Computed values

With MEAM (force field), we obtain for Cu7Pt3 (C2/m) a shear modulus (Hill average) of 46.37 GPa, a Young's modulus (Hill average) of 127.2 GPa, a Poisson's ratio (Hill average) of 0.371, a longitudinal speed of sound in a polycrystal of 4.131 km/s, a transverse speed of sound in a polycrystal of 1.869 km/s and an elastic Debye temperature of 267.6 K.
Calculations on MgAs2P2 (P21/c) with PBEsol yield a shear modulus (Hill average) of 30.37 GPa, a Young's modulus (Hill average) of 76.59 GPa, a highest zone-centre vibration of the computed cell of 414.3 cm⁻¹, an energy of mixing from MgP4 and MgAs4 in the P21/c structure of 36.34 meV/atom, a Poisson's ratio (Hill average) of 0.261 and a longitudinal speed of sound in a polycrystal of 5.044 km/s.
With WC, we obtain for Sr2Li4AsPH2 (Amm2) a shear modulus (Hill average) of 31.49 GPa, a Young's modulus (Hill average) of 75.21 GPa, an energy of mixing from Li2SrAsH and Li2SrPH in the Cmcm structure of 1.430 meV/atom, a Poisson's ratio (Hill average) of 0.194, a longitudinal speed of sound in a polycrystal of 5.148 km/s and a transverse speed of sound in a polycrystal of 3.171 km/s.
Calculations on CdSr2TeO6 (C2/m) with PBEsol yield a shear modulus (Hill average) of 35.02 GPa, a Young's modulus (Hill average) of 95.96 GPa, a Poisson's ratio (Hill average) of 0.370, a longitudinal speed of sound in a polycrystal of 5.232 km/s and a transverse speed of sound in a polycrystal of 2.376 km/s.
With PET-OMat-S+D3(BJ) (machine-learned potential), we obtain for Au2N4TeSe (P1) (remark: doubtful: it relaxed to a cell whose proportions differ from the given one's by over 8%) a shear modulus (Hill average) of 4.41 GPa, a Young's modulus (Hill average) of 11.29 GPa, a highest zone-centre vibration of the computed cell of 2416 cm⁻¹, an energy of mixing from AuN2Te and AuN2Se in the P-1 structure of 1.407 meV/atom and a Poisson's ratio (Hill average) of 0.280.
Calculations on half-Heusler CdNaAs with PET-OMAD-S (machine-learned potential) yield a shear modulus (Hill average) of 23.89 GPa, a Young's modulus (Hill average) of 60.26 GPa, an elastic constant C11 of 75.99 GPa, an elastic constant C12 of 25.01 GPa, an elastic constant C44 of 22.89 GPa and a Poisson's ratio (Hill average) of 0.261.
With SevenNet-l3i5 (machine-learned potential), we obtain for Sn2MoReW2 (Cmcm) a shear modulus (Hill average) of 34.01 GPa, a Young's modulus (Hill average) of 94.19 GPa, a highest zone-centre vibration of the computed cell of 187.8 cm⁻¹, an energy of mixing from WMoSn and WReSn in the I4/mmm structure of 46.01 meV/atom, a Poisson's ratio (Hill average) of 0.385 and a longitudinal speed of sound in a polycrystal of 3.783 km/s.
Calculations on Ca2AsH (P4/nmm) with PBEsol yield a shear modulus (Hill average) of 38.26 GPa, a Young's modulus (Hill average) of 91.90 GPa, an elastic constant C11 of 93.78 GPa, an elastic constant C12 of 31.44 GPa and an elastic constant C13 of 17.93 GPa.
With PET-MAD-S 1.6 (machine-learned potential), we obtain for NbTa2VC4 (R-3m) a shear modulus (Hill average) of 155.0 GPa, a Young's modulus (Hill average) of 381.5 GPa, an elastic constant C11 of 441.1 GPa, an elastic constant C12 of 123.7 GPa, an elastic constant C13 of 157.5 GPa and an elastic constant C33 of 365.1 GPa.
Calculations on Rh8Ru (I4/mmm) with PET-OMat-S (machine-learned potential) yield a shear modulus (Hill average) of 148.0 GPa, a Young's modulus (Hill average) of 370.7 GPa, an elastic constant C11 of 465.6 GPa, an elastic constant C12 of 107.8 GPa, an elastic constant C13 of 175.3 GPa and an elastic constant C33 of 399.6 GPa.
With Stillinger-Weber (force field), we obtain for CdZn5Se4Te2 (P31m) a shear modulus (Hill average) of 32.30 GPa, a Young's modulus (Hill average) of 83.98 GPa, an elastic constant C11 of 117.5 GPa, an elastic constant C12 of 51.79 GPa, an elastic constant C13 of 43.59 GPa and an elastic constant C33 of 117.3 GPa.
With PET-OMat-S (machine-learned potential), we obtain for Al2NiTi (P3m1) a shear modulus (Hill average) of 50.32 GPa, a Young's modulus (Hill average) of 131.3 GPa, an elastic constant C11 of 156.6 GPa, an elastic constant C12 of 80.22 GPa, an elastic constant C13 of 76.94 GPa and an elastic constant C33 of 240.5 GPa.
With EAM (force field), we obtain for Co2TaTi (P4/mmm) a shear modulus (Hill average) of 45.21 GPa, a Young's modulus (Hill average) of 122.8 GPa, an elastic constant C11 of 201.6 GPa, an elastic constant C12 of 81.97 GPa, an elastic constant C13 of 156.1 GPa and an elastic constant C33 of 200.8 GPa.
With PET-OMat-S (machine-learned potential), we obtain for AlCu2Ni (R3m) a shear modulus (Hill average) of 48.71 GPa, a Young's modulus (Hill average) of 130.5 GPa, an elastic constant C11 of 202.8 GPa, an elastic constant C12 of 96.59 GPa, an elastic constant C13 of 92.34 GPa and an elastic constant C33 of 257.4 GPa.
With PET-MAD-S 1.6+D3(BJ) (machine-learned potential), we obtain for GaCaLiF6 (P312) a shear modulus (Hill average) of 37.06 GPa, a Young's modulus (Hill average) of 95.03 GPa, an elastic constant C11 of 120.6 GPa, an elastic constant C12 of 48.13 GPa, an elastic constant C13 of 53.72 GPa and an elastic constant C33 of 102.5 GPa.
Calculations on Ru3VTe6 (R-3) with PET-OMat-S (machine-learned potential) yield a shear modulus (Hill average) of 42.75 GPa, a Young's modulus (Hill average) of 108.5 GPa, an elastic constant C11 of 135.1 GPa, an elastic constant C12 of 50.64 GPa, an elastic constant C13 of 58.27 GPa and an elastic constant C33 of 103.4 GPa.
With PET-OMat-S (machine-learned potential), we obtain for MgLaSn (I4/mmm) a shear modulus (Hill average) of 32.56 GPa, a Young's modulus (Hill average) of 80.14 GPa, an elastic constant C11 of 88.18 GPa, an elastic constant C12 of 46.74 GPa, an elastic constant C13 of 18.99 GPa and an elastic constant C33 of 101.3 GPa.
Calculations on AlGaBaS4 (P4/nbm) with PBEsol yield a shear modulus (Hill average) of 19.10 GPa, a Young's modulus (Hill average) of 48.53 GPa, an elastic constant C11 of 59.94 GPa, an elastic constant C12 of 17.66 GPa, an elastic constant C13 of 17.53 GPa and an elastic constant C33 of 98.76 GPa.
With rigid-ion Morse (force field), we obtain for Mg2SiO4 (P-3m1) a shear modulus (Hill average) of 56.33 GPa, a Young's modulus (Hill average) of 145.1 GPa, an elastic constant C11 of 154.7 GPa, an elastic constant C12 of 80.61 GPa, an elastic constant C13 of 68.16 GPa and an elastic constant C33 of 324.7 GPa. In experiments on Mg2SiO4 (olivine, Pnma), the shear modulus is 81.2 GPa (single crystal, 298 K, Hill average of single-crystal constants, resonance). In experiments on Mg2SiO4 (orthorhombic, Pnma), the Young's modulus is 201 GPa (293 K, polycrystal average from single-crystal data).
Calculations on ThCs2I6 (Fm-3m) with PET-MAD-S 1.6 (machine-learned potential) yield a shear modulus (Hill average) of 6.47 GPa, a Young's modulus (Hill average) of 15.74 GPa, an elastic constant C11 of 18.07 GPa, an elastic constant C12 of 4.90 GPa, an elastic constant C44 of 6.39 GPa and a Poisson's ratio (Hill average) of 0.217.
Calculations on Pd2Y7S2 (Imm2) with PET-OMat-S (machine-learned potential) yield a shear modulus (Hill average) of 27.60 GPa, a Young's modulus (Hill average) of 71.57 GPa, a Poisson's ratio (Hill average) of 0.297, a longitudinal speed of sound in a polycrystal of 4.162 km/s, a transverse speed of sound in a polycrystal of 2.238 km/s and an elastic Debye temperature of 255.7 K.
Calculations on CaSr5As4P2 (Amm2) with MACE-MPA-0 (machine-learned potential) yield a shear modulus (Hill average) of 25.82 GPa, a Young's modulus (Hill average) of 64.64 GPa, a highest zone-centre vibration of the computed cell of 343.4 cm⁻¹, an energy of mixing from Ca3As2P and Sr3As2P in the P-62m structure of 4.721 meV/atom, a Poisson's ratio (Hill average) of 0.252 and a longitudinal speed of sound in a polycrystal of 4.427 km/s.
Calculations on Li2TeF6 (P312) with SevenNet-l3i5 (machine-learned potential) yield a shear modulus (Hill average) of 6.69 GPa, a Young's modulus (Hill average) of 18.78 GPa, an elastic constant C11 of 58.49 GPa, an elastic constant C12 of 31.92 GPa, an elastic constant C13 of 20.02 GPa and an elastic constant C33 of 42.13 GPa.
Calculations on MoW2Nb2Ta (Amm2) with SevenNet-0 (machine-learned potential) yield a shear modulus (Hill average) of 37.73 GPa, a Young's modulus (Hill average) of 107.1 GPa, a Poisson's ratio (Hill average) of 0.419, a longitudinal speed of sound in a polycrystal of 4.504 km/s, a transverse speed of sound in a polycrystal of 1.678 km/s and an elastic Debye temperature of 219.8 K.